tetragonal RuBaO4 (space group I41/a, tetragonal), temperature: 300 / Boltzmann equation in the hybrid HSE06 / mean width of the phonons, as a share of their frequency, at 300 K by the Boltzmann equation in HSE06: 4.17 % / share of the lattice thermal conductivity that is tunnelling between modes at 300 K by the Boltzmann equation in HSE06: 17.71 %
tetradymite-type Sb2Te2Se (space group R-3m), temperature: 300 / Boltzmann equation in the hybrid HSE06+D3 / mean width of the phonons, as a share of their frequency, at 300 K by the Boltzmann equation in HSE06: 2.49 % / share of the lattice thermal conductivity that is tunnelling between modes at 300 K by the Boltzmann equation in HSE06: 5.88 %
alpha-VNaO3 (space group C2/c, monoclinic), temperature: 300 / Boltzmann equation in the hybrid HSE06 / mean width of the phonons, as a share of their frequency, at 300 K by the Boltzmann equation in HSE06: 8.46 %
Tl6ZnCl8 (space group Fm-3m) / Boltzmann equation in the hybrid HSE06 / mean width of the phonons, as a share of their frequency, at 300 K by the Boltzmann equation in HSE06: 56.24 %
rutile TiO2 (space group P42/mnm), temperature: 300 / Boltzmann equation in the hybrid HSE06 / mean width of the phonons, as a share of their frequency, at 300 K by the Boltzmann equation in HSE06: 22.60 %
monoclinic Sn2Cd2Sb3As (space group C2, monoclinic), temperature: 300 / Boltzmann equation in the hybrid HSE06 / mean width of the phonons, as a share of their frequency, at 300 K by the Boltzmann equation in HSE06: 1.61 % / share of the lattice thermal conductivity that is tunnelling between modes at 300 K by the Boltzmann equation in HSE06: 1.34 %
rhombohedral Y2CTe (space group R-3m, rhombohedral), temperature: 300 / Boltzmann equation in the hybrid HSE06 / mean width of the phonons, as a share of their frequency, at 300 K by the Boltzmann equation in HSE06: 2.43 % / share of the lattice thermal conductivity that is tunnelling between modes at 300 K by the Boltzmann equation in HSE06: 2.42 %
double perovskite CuSr2TeO6, temperature: 300 / Boltzmann equation in the hybrid HSE06 / mean width of the phonons, as a share of their frequency, at 300 K by the Boltzmann equation in HSE06: 5.43 % / share of the lattice thermal conductivity that is tunnelling between modes at 300 K by the Boltzmann equation in HSE06: 18.80 %
spinel Ni2GeO4, temperature: 300 / Boltzmann equation in the hybrid HSE06 / mean width of the phonons, as a share of their frequency, at 300 K by the Boltzmann equation in HSE06: 1.07 % / share of the lattice thermal conductivity that is tunnelling between modes at 300 K by the Boltzmann equation in HSE06: 1.78 %
Sr4Al6O12Se (space group I-43m), temperature: 300 / Boltzmann equation in the hybrid HSE06 / mean width of the phonons, as a share of their frequency, at 300 K by the Boltzmann equation in HSE06: 3.54 %
rhombohedral BaSr2P2O8 (space group R3m, rhombohedral), temperature: 300 / Boltzmann equation in the hybrid HSE06 / mean width of the phonons, as a share of their frequency, at 300 K by the Boltzmann equation in HSE06: 15.91 %
SrFe2OS2 (space group Pmmn), temperature: 300 / Boltzmann equation in the hybrid HSE06 / mean width of the phonons, as a share of their frequency, at 300 K by the Boltzmann equation in HSE06: 2.56 % / share of the lattice thermal conductivity that is tunnelling between modes at 300 K by the Boltzmann equation in HSE06: 5.61 %
Nb3N2 (space group Immm), temperature: 300 / Boltzmann equation in the hybrid HSE06 / mean width of the phonons, as a share of their frequency, at 300 K by the Boltzmann equation in HSE06: 0.37 % / share of the lattice thermal conductivity that is tunnelling between modes at 300 K by the Boltzmann equation in HSE06: 0.33 %
coloradoite (HgTe), temperature: 300 / Boltzmann equation in the hybrid HSE06 / mean width of the phonons, as a share of their frequency, at 300 K by the Boltzmann equation in HSE06: 4.89 % / share of the lattice thermal conductivity that is tunnelling between modes at 300 K by the Boltzmann equation in HSE06: 3.01 %
cubic Ti3MnSr4O12 (space group Im-3m, cubic) / Boltzmann equation in the hybrid HSE06 / mean width of the phonons, as a share of their frequency, at 300 K by the Boltzmann equation in HSE06: 3.97 %
Ca4Al6O13 (space group I-43m) / Boltzmann equation in the hybrid HSE06 / mean width of the phonons, as a share of their frequency, at 300 K by the Boltzmann equation in HSE06: 1.32 %